Within r2SCAN+rVV10, ZrCl<sub>4</sub> adsorbed on amorphous HfO<sub>2</sub> with 6.7 F per nm² (coverage 0.84 per nm², intact) (remark: not checked against measurements; one small patch, and a learned potential made the glass; the surface is metastable, as it has a lower form; a bond of the surface opens) is found to have an adsorption energy (negative if bound) of -2.28 eV. Within r2SCAN ΔSCF on r2SCAN+rVV10 geometries, a Ru atom (bonded to 7 C, and to Mo of the surface) of intact adsorbed tricarbonyl(1,3-cyclohexadiene)ruthenium on bare Mo(110) (coverage 0.89 per nm²) (remark: its lab check passed, but had no case like this; its calibration, in a metal, may not carry over; less sure for a transition metal in a compound) is found to have a core-level Ru 3d5/2 binding energy (from the Fermi level, calibrated to one measured line) of 280.69 eV. A substrate-free layer, 0.54 nm thick, parallel to the (010) plane of orthorhombic TiSi (Pnma, no. 62) (3 atomic layers) was studied in DFT (r2SCAN), where its density of states at the Fermi level equals 0.340 states/(eV atom). Within r2SCAN+rVV10, W_4 on low-temperature (α) cristobalite SiO<sub>2</sub>(101), 4.9 F·nm⁻² (lowest heaped or upright form) is found to have a shortest W-W distance within the cluster of 2.24 Å, a shortest distance to a surface O atom of 2.15 Å, a net Bader charge on the cluster of 0.92 e, a net Hirshfeld spin moment on the cluster of 0.1 μB and an adhesion energy against the free cluster frozen in this shape (positive if bound) of 1.92 eV. An O atom (bonded to 1 Ga and 3 Zn; 3.15 Å from the defect) at an O vacancy holding one H (charge +1; as H on metal; the missing O was bonded to 2 Ga and 2 Zn; nearest metals Ga at 1.7 Å, Zn at 2.5 Å, Zn at 2.7 Å, Zn at 3.4 Å and Ga at 3.6 Å) in amorphous Ga-Zn oxide (Ga:Zn = 1:2) was studied in DFT (r2SCAN) (remark: not checked against measurements; a learned potential made the glass; includes a lasting rearrangement of the glass; without the cell's charged background, about 0.2 eV higher per unit of positive charge; with the core hole its sign may differ), where its initial-state O 1s binding-energy shift (relative to its element's mean in the defect-free film) equals 0.04 eV and its initial-state O 1s binding-energy shift (relative to the same atom without the defect) equals -0.14 eV. Within rev-vdW-DF2//r2SCAN+rVV10, butanethiol adsorbed on hydroxylated monoclinic ZrO2(-111), with 4.5 bridging OH per nm² (1.33 nm² cell) (remark: not checked against measurements; includes a rearrangement of the surface) is found to have a molecular adsorption energy (negative if bound) of -1.01 eV. A copper interstitial defect in tetragonal rutile SnO<sub>2</sub> was studied in hybrid DFT (HSE06) (remark: a lower state may be missing; this method missed its lab check), where its highest stable charge equals 2 e and its lowest stable charge equals 0.00 e. Within CCSD(T)//ωB97X-D3(BJ), the gas-phase dissociative electron attachment e⁻ + Zn(allyl)Me → ZnMe + allyl⁻ (remark: not checked against measurements) is found to have a thermochemical threshold energy at 0 K of 2.13 eV. Within HSE06 on r2SCAN geometries, an O atom (bonded to 2 In, 1 Ga and 1 Zn; 2.65 Å from the defect) at an O vacancy holding one H (charge -1; as H on metal; the missing O was bonded to 2 In and 2 Zn; nearest metals In at 1.7 Å, Zn at 1.8 Å, In at 2.1 Å, Zn at 2.3 Å and Ga at 3.4 Å) in underdense amorphous InGaZnO<sub>4</sub> of density 5.24 g/cm³ (remark: such values missed their lab check; a learned potential made the glass; it may ionize in a larger cell; metals trap two of the electrons, and in HSE06 such forms are almost never as stable as charge +1; the sign means little, as η is near 1) is found to have a quadrupole coupling C_Q of ¹⁷O of -2.14 MHz. Within rev-vdW-DF2//r2SCAN+rVV10, the reaction GeH4(g) → GeH3* + H* (dissociative adsorption) at the two atoms of one dimer (bare Si and bare Si) on adsorbate-free Si<sub>0.5</sub>Ge<sub>0.5</sub>(001)-(2×1) with its in-plane lattice constrained to that of Si (−2.0%) (2.36 nm² cell) (remark: not checked against measurements; one random arrangement of the alloy) is found to have an adsorption energy before reaction (negative if bound) of -0.47 eV and a reaction energy (from the separated reactants to the product) of -2.03 eV. Within B2GP-PLYP-D3(BJ)//ωB97X-D3(BJ), gaseous Fe(C4H6)(CO)2 (name: (butadiene)dicarbonyliron) (remark: a ground state's spin is unsure; spin-contaminated) is found to have an electronic energy of the singlet relative to the triplet of -0.87 eV. perovskite CaHfO3 ((110) film at -2% biaxial strain, space group Pnma, pseudocubic axes a ≤ b) was studied in PBEsol on r2SCAN+rVV10 geometries (remark: not checked against measurements), where its mean Born effective charge of Ca along a equals 2.45 e, its mean Born effective charge of Ca along b equals 2.45 e, its mean Born effective charge of Ca along c equals 2.34 e, its mean Born effective charge of Hf along a equals 5.62 e, its mean Born effective charge of Hf along b equals 5.62 e and its mean Born effective charge of Hf along c equals 5.57 e. the gas-phase reaction ZnCl2(PH3) → ZnCl2 + PH3 was studied in CCSD(T)//PBE0-D3(BJ) (remark: not checked against measurements), where its bond dissociation enthalpy at 298 K equals 38.2 kJ/mol. COOH* → CO* + OH* on Si-terminated NbSi<sub>2</sub>(10-12) was studied in harmonic transition-state theory on rev-vdW-DF2 (remark: this method missed its lab check on barriers; the surface itself rearranges), where its log10 of the forward rate constant in s⁻¹ (200 °C) equals 5.0, its log10 of the forward rate constant in s⁻¹ (300 °C) equals 6.5, its log10 of the forward rate constant in s⁻¹ (400 °C) equals 7.6 and its log10 of the backward rate constant in s⁻¹ (300 °C, per site at unit coverages) equals -4.8. the reactant complex of the gas-phase reaction Hf(CH3O)3Cp + SiF(OH)(OSiH3)2 → Hf(OSiF(OSiH3)2)(CH3O)3 + CpH (singlet; second reactant: a molecular model of a silanol beside a fluoride; surface modeled: silica) was studied in PW6B95-D3(BJ)//ωB97X-D3(BJ) (remark: not checked against measurements), where its enthalpy at 298 K relative to the separated reactants equals -66.3 kJ/mol. Within r2SCAN+rVV10, the band of the skeletal bend at N bonded to two C and Hf (mixed with the skeletal bend at Hf bonded to Ge and three N; torsion of CH3 bonded to N; one mode per cell) at the reacting site after the step Ge-H* + Hf(NMe2)4 → Ge-Hf(NMe2)3* + HNMe2 on Ge(100)-(2×1), with one H on each dimer atom (1.3 nm² cell) (remark: not checked against measurements; this method's intensities are noisy on Si and Ge, and weak ones by twofold or more; the product may have lower forms) is found to have an infrared intensity (per cell, field normal to the surface) of 3.8 km/mol. the isolated neutral Li–Zn diatomic system (lowest electronic state found, classical scattering by the repulsive part of the potential, by centre-of-mass energy) was studied in scalar-relativistic CCSD(T) (remark: not checked against measurements), where its momentum-transfer cross section (at 100 eV) equals 1.58 Å², its momentum-transfer cross section (at 300 eV) equals 0.793 Å², its momentum-transfer cross section (at 1000 eV) equals 0.315 Å² and its momentum-transfer cross section (at 3000 eV) equals 0.122 Å². A substitutional iron impurity at the scandium site in monoclinic ordered Sc<sub>0.125</sub>Al<sub>0.875</sub>N (Cm, no. 8) (an ordered alloy, in the growth that favours it most, with chemical potentials relative to the elements of 0 eV for Fe and -3.33 eV for Sc) was studied in r2SCAN with HSE06 band edges (remark: the host itself is unstable; the chemical potentials are unsure; an unsure finite-size correction; not checked against measurements), where its formation energy with Fermi level at valence band top (charge +3) equals -2.13 eV. Within DD-PBE0 on HSE06 geometries, a substitutional magnesium dopant in cubic diamond (C) (charge +1, spin 3/2, about Td symmetry, nucleus: C with 4 C at 1.52 to 1.54 Å, 3.69 Å from the atom with the most spin, mean of 12 alike) is found to have an isotropic ¹³C hyperfine coupling a of 1.83 MHz, an axial ¹³C hyperfine coupling b (A∥ = a + 2b) of 0.58 MHz and a net spin on the atom (in its Voronoi cell) of 0.010 electrons. Within DFT (LDA), a 4-layer stack of GaSe in AbbA BccB CaaC AbbA stacking (sites lettered from the bottom, anions in capitals) (remark: not checked against measurements) is found to have a spacing between the facing atomic planes of layers 1 and 2 (from the bottom) of 3.098 Å, a spacing between the facing atomic planes of layers 2 and 3 (from the bottom) of 3.097 Å and a spacing between the facing atomic planes of layers 3 and 4 (from the bottom) of 3.098 Å. Within DFT (r2SCAN), the nitrogen-on-oxygen substitutional defect in amorphous indium-gallium-zinc oxide (In:Ga:Zn molar ratio of 1:4:1) (charge 0, with N bonded to Ga at 1.90 Å, Ga at 1.98 Å, Ga at 2.14 Å) (remark: a learned potential made the glass) is found to have a Bader charge of that N of -1.21 e. Within HSE06 on r2SCAN geometries, an O atom (bonded to 3 In and 1 Zn; 3.92 Å from the defect) at interstitial H (charge +1; as a hydroxyl; nearest metals Zn at 2.4 Å, In at 2.5 Å, In at 2.8 Å, In at 3.0 Å and In at 3.1 Å) in amorphous In-Ga-Zn-O (In:Ga:Zn = 5:1:3) (remark: such values missed their lab check; a learned potential made the glass) is found to have a quadrupole coupling C_Q of ¹⁷O of -2.83 MHz. S substituting for Si at the Σ3 (112)[1-10] symmetric tilt grain boundary in fluorite CoSi2 (one solute atom per 1.04 nm²) was studied in RPBE (remark: not checked against measurements; the fracture surfaces are metastable), where its Rice-Wang change in the work of separation per solute atom (negative if embrittling) (solute left where the cleavage finds it) equals -1.35 eV. Within r2SCAN ΔSCF on HSE06 geometries, a Hf atom (bonded to 7 O at 2.04 to 2.43 Å; 2.5 Å from the defect's centre; 0.7 Å into the monoclinic HfO2 from the interface) at interstitial H (charge +1; 0.4 Å into the amorphous SiO2 from the interface) in a stack of amorphous SiO<sub>2</sub> with a monoclinic HfO<sub>2</sub>(001) overlayer (remark: atoms' shifts narrowly missed their lab check; one small model of the interface; the frozen core made Hf's shifts 21% too large in test molecules) is found to have a core-level Hf 4f binding-energy shift (relative to the same atom without the defect) of 0.73 eV. Within DFT-PBEsol, substitutional Mo (Ir site) at the 1/2⟨110⟩ dislocation of 60° character in cubic Ir (Fm-3m, no. 225) (Burgers vector 1/2⟨110⟩, line along ⟨110⟩, glide plane (111), one defect per 8.1 Å of line) (remark: the same calculation in r2SCAN missed its lab check in other metals) is found to have a binding energy to the dislocation (positive if they attract) of 0.26 eV. Within r2SCAN+rVV10, one triplet O2 molecule in amorphous carbon-doped silicon oxide (SiCOH) with a methyl/Si molar ratio of one third (represented by Si<sub>30</sub>C<sub>10</sub>O<sub>55</sub>H<sub>30</sub>) (at one cell's bottleneck, centred 1.83 Å from the nearest atom of the undisturbed glass, closest contact O to H 2.46 Å, at the transition state) (remark: the glass is a bond-switching model; the search can miss sites where the gas takes an electron or reacts) is found to have a Bader charge of the molecule of -0.02 e, a share of the free molecule's spin that stays on it of 0.99, a bond length in the molecule of 1.224 Å, a largest displacement of an atom of the glass of 1.08 Å and a strain energy of the glass of 0.10 eV. WCl<sub>6</sub> on the bare (001) surface of TiSi<sub>2</sub> in the C54 structure (coverage 0.64 per nm², intact) was studied in rev-vdW-DF2 (remark: not checked against measurements; the thin slab distorts; the surface is metastable, as it has a lower form; at best metastable, as a reacted form is lower in r2SCAN+rVV10), where its adsorption energy (negative if bound) equals -3.83 eV. The recoil ejection of OH from the surface of hydroxylated α-Al2O3(0001), with 15.3 bridging OH per nm² (kick along the outward normal to the group OH as a whole, which has 2 O-Al bonds to the surface and whose O lies 0.86 Å below the highest atom, 1.37 nm² cell at 0 K, one trajectory after a recoil of 8.56 eV) was studied in r2SCAN molecular dynamics (remark: the fragment may still share charge with the slab where its flight was stopped), where its force pulling the OH back (at 5.57 fs) equals 2.82 eV/Å, its force pulling the OH back (at 11.6 fs) equals 2.44 eV/Å, its force pulling the OH back (at 17.11 fs) equals 2.01 eV/Å, its force pulling the OH back (at 24.38 fs) equals 1.53 eV/Å, its force pulling the OH back (at 32.21 fs) equals 1.17 eV/Å and its force pulling the OH back (at 39.7 fs) equals 0.93 eV/Å. the reaction SiH* → H* + Si* on Cu(111) was studied in optB88-vdW//rev-vdW-DF2 (remark: the same calculation in rev-vdW-DF2 missed its lab check), where its activation barrier from the adsorbed reactant equals 0.49 eV. Within rev-vdW-DF2, Cl in place of one W atom 4.6 Å below the W(100) surface is found to have a height of Cl above the clean surface's top atoms of -4.11 Å, a displacement of Cl from the lattice site of 0.53 Å, a distance from Cl to the nearest W of 2.43 Å, a Bader charge of Cl of -0.74 e and a largest displacement of a host atom of 0.14 Å. the gas-phase ion-pair dissociation e⁻ + AsO<sub>2</sub>Br → AsOBr⁺ + O⁻ + e⁻ was studied in B2GP-PLYP-D3(BJ)//ωB97X-D3(BJ) (remark: not checked against measurements), where its thermochemical threshold energy at 0 K equals 12.08 eV. Within CCSD(T)//ωB97X-D3(BJ), the gas-phase DI channel e⁻ + GaH(OH) → 2e⁻ + Ga(OH)⁺ + H (remark: not checked against measurements) is found to have a thermochemical threshold energy at 0 K of 10.68 eV.